Calculated properties

1. Hf3PtS8, neutral hafnium-site vacancy (site 1 of 2) in a sheet, 36-atom supercell, elemental reference states: r²SCAN+D3(BJ) defect formation energy 10.1 eV